Calculated properties

Crystal & Space group & System & experiment & Functional & Remark & Result \\
\hline
orthorhombic Ca$_2$Mg$_2$HfScGe$_4$ & Amm2, no. 38 & - & - & GGA-PBEsol & - & average distance between Sc and its 6 nearest neighbours 2.895 Å \\
monoclinic ScGaAl$_2$N$_4$ & Pm, no. 6 & zinc replacing gallium, substitution level 1/4 & - & r²SCAN & - & ΔE$_{sub}$ 2.7 eV \\
monoclinic SnGeS$_2$Se$_2$ & Pm, no. 6 & atomically thin sheet, 1-layer & - & DFT-LDA & doubtful & ionization potential (IP) 6.2 eV \\
PbSiGe2 & R3m & Ga substituting for Pb, 25% Ga & - & r²SCAN & - & average DOS within approximately ±0.4 eV of the Fermi level 0.155 states/eV per atom \\
orthorhombic WPt$_2$ & Immm, no. 71 & neutral tungsten vacancy, 27-atom supercell, Pt-rich conditions & - & GGA-PBE & doubtful: it includes the strain energy of another functional's geometry & formation energy 1.2 eV \\
orthorhombic MoCr$_2$Si$_6$ & C222, no. 21 & - & - & DFT-LDA & doubtful: it includes the strain energy of another functional's geometry & E$_{form}$ -0.4 eV/atom \\
B2 CoAl & Pm-3m & - & - & GGA-PBE & - & Drude plasma energy ħω_p averaged over directions 3.953 eV; product of resistivity and electron mean free path, averaged over directions 17.26 10⁻¹⁶ Ω m² \\
PtCuAl3 & P-3m1 & neutral Cu vacancy, 30-atom cell, from the pure elements & - & LAK & doubtful: it includes the strain energy of another functional's geometry & formation energy 0.8 eV \\
trigonal Si$_4$Ge$_3$Sn & P3m1, no. 156 & neutral silicon vacancy (next to 4 Si), 32-atom supercell, referenced to the pure elements & - & r²SCAN & - & formation energy 2.8 eV \\
cubic MgZnAl$_4$O$_8$ & F-43m, no. 216 & neutral oxygen vacancy (next to 3 Al and 1 Mg), 28-atom supercell, referenced to the pure elements & - & GGA-PBEsol & doubtful & formation energy 6.8 eV \\
Au & - & (111) face, 9.4 Å slab & work function = 5.3 eV (single crystal, (111) face) & GGA-PBE & - & workfunction 5.0 eV \\
CoNi2Si6 & P-3m1 & (10-10) surface, 9.8 Å film & - & GGA-PBE & - & average DOS within approximately ±0.2 eV of the Fermi level 0.327 states/eV per atom \\
trigonal GaAl$_5$N$_3$As$_3$ & P3m1, no. 156 & neutral native nitrogen interstitial, 48-atom supercell, referenced to the pure elements & - & GGA-PBEsol & - & formation energy 2.0 eV \\
RbNaF2 & P4/mmm & (110) surface, 5.3 Å film & - & PET-MAD-S 1.6 (machine-learned potential) & - & surface formation energy 0.1 J m-2 \\
rhombohedral InGaSeTe & R3m, no. 160 & atomically thin sheet, 3-layer slab & - & r2SCAN+D3(BJ) & doubtful & ionization potential (IP) 5.0 eV \\
trigonal InGaSb$_2$ & P3m1, no. 156 & tin replacing antimony (next to 1 Ga and 3 In), 25% Sn substitution & - & GGA-PBE & - & a-axis lattice constant 4.476 Å; c-axis lattice parameter 7.648 Å; average distance from the dopant site to its 4 nearest neighbors 2.836 Å; change in cell volume per atom -0.265 % \\
monoclinic CdAl$_5$ & P2/m, no. 10 & - & - & GGA-PBE & - & a-axis lattice constant 5.120 Å; b-axis lattice constant 2.893 Å; c-axis lattice parameter 7.205 Å; theoretical density 3.851 g/cc; ⟨d$_{NN}$⟩ 2.838 Å; ∠(a, c) of the conventional cell 91.73 degrees \\
hexagonal CsCdBr$_3$ & P6$_3$/mmc, no. 194 & silver replacing cadmium, substitution level 1/6 & - & GGA-PBEsol & - & a-axis lattice constant 7.614 Å; c-axis lattice parameter 6.760 Å; average distance from the dopant site to its 6 nearest neighbors 2.750 Å; change in cell volume per atom -0.240 % \\
beta-Ga$_2$O$_3$ & C2/m, no. 12 & (100) face, 17.7 Å slab & - & HSE06@PBE & - & ionization potential (IP) 8.3 eV \\
monoclinic CsK$_3$SeS$_5$ & Cm, no. 8 & - & - & PET-OMAD-S+D3(BJ) (machine-learned potential) & - & Hill shear modulus 12.80 GPa; Young's modulus (Voigt–Reuss–Hill average) 32.45 GPa; highest Γ-point phonon frequency of the simulation cell 443.5 cm⁻¹; alloy formation enthalpy from the Cm parent compounds CsK$_3$Se$_6$ and CsK$_3$S$_6$ -3.819 meV atom⁻¹; ν$_H$ 0.268; longitudinal wave speed c$_L$ in a polycrystal 3.592 km/s \\
monoclinic In$_3$GaTe$_2$Se$_2$ & C2, no. 5 & - & - & GGA-PBEsol & - & average distance between In and its 4 nearest neighbours 3.122 Å \\
TiTaSi4 & Amm2 & - & - & GGA-PBE & - & average DOS within approximately ±0.2 eV of the Fermi level 0.429 states/eV per atom \\
Al$_3$In$_2$GaSe$_6$ & - & atomically thin sheet & - & HSE03 & doubtful: it includes the strain energy of another functional's geometry & enthalpy of mixing from the two-dimensional end members In$_5$GaSe$_6$ and Al$_5$GaSe$_6$ of the same structure type -15.46 meV atom⁻¹ \\
tetragonal ScZrCu$_2$ & P4/mmm, no. 123 & (110) face, 9.0 Å slab & - & GGA-PBE & - & average DOS within approximately ±0.2 eV of the Fermi level 1.183 states/eV per atom \\
tetragonal Fe$_2$CoPd & P4/mmm, no. 123 & (110) face, 5.8 Å slab & - & GGA-PBE & - & net magnetic moment μ 2.0 μB per atom \\
tetragonal HfGeO$_4$ & I4$_1$/a, no. 88 & (101) face, 8.8 Å slab & - & r²SCAN & - & ionization potential (IP) 6.5 eV \\
Sc2GaAlO6 & R3 & neutral Li interstitial, 40-atom cell, from the pure elements & - & SevenNet-l3i5 (machine-learned potential) & - & formation energy 0.2 eV \\
Bi3SbS2Se4 & Cm & - & - & GGA-PBEsol & - & computed E$_{gap}$ 0.3 eV \\
trigonal HgMg$_3$S$_2$Se$_2$ & P3m1, no. 156 & - & - & DFT-LDA & - & computed E$_{gap}$ 1.0 eV \\
rhombohedral RuNi$_2$AgAl$_4$ & R-3m, no. 166 & - & - & r²SCAN & - & average DOS within approximately ±0.4 eV of the Fermi level 0.279 states/eV per atom \\
Ni2InSb & Pmn21 & (100) surface, 5.8 Å film & - & PET-OMat-S (machine-learned potential) & - & surface formation energy 1.0 J m-2 \\
MnP-type NiSi & Pnma, no. 62 & (100) face, 5.1 Å slab & NiSi (Pnma): work function = 4.82 eV & GGA-PBE & - & workfunction 4.9 eV \\